DFT results

With DFT-PBEsol, we obtain for trigonal WCu9Al2 (P-3m1) (at a pressure of 2.5 GPa) a lattice constant a of 4.079 Å, a lattice constant c of 10.00 Å, a density of 9.326 g/cm³, a mean distance to the nearest neighbour of 2.458 Å and a mean distance from the W site to its 8 nearest neighbours of 2.533 Å.
Measurements on unstrained As2S3 (phase not stated) find a smallest direct gap of 2.8 eV (single crystal, absorption). With GLLB-SC, we obtain for triclinic As2S3 (P-1) (-2.25% strain applied along the [100] axis) a calculated smallest direct gap of 2.997 eV.
With DFT-PBEsol, we obtain for tetragonal IrCoAl2 (P4/mmm) a density of states within about 0.2 eV of the Fermi level of 0.303 states/eV per atom, a mean Fermi velocity of 4.103 10⁵ m/s, a spin polarisation near the Fermi level of 17.93 % and a largest spin moment on one atom of 0.268 μB.
With DFT-r2SCAN, we obtain for trigonal MgSc2HfO6 (P-3m1) a calculated band gap of 3.6 eV.